Simulation summary

According to r²SCAN, AsO₅V (space group P2₁/c, #14) has a computed minimum direct energy gap of 2.66 eV.
At the r2SCAN+rVV10 level, BiRhSe (space group P2₁3, #198) shows a net magnetic moment μ of 0.00 μB/atom.
According to r²SCAN, Hf₂N₄Zr₃ (space group C2/m, #12) has a K0 of 225 GPa.
At the r²SCAN level, the (101) surface of YCoGe (space group Pnma) shows an electron work function of 2.98 eV.